sodium metasilicate [Cmc21, #36], non-spin-polarized by DFT-r2SCAN => formation energy -2.56 eV per atom [measured: Na2SiO3 (Cmc21): formation enthalpy = -1518 kJ/mol (298 K)]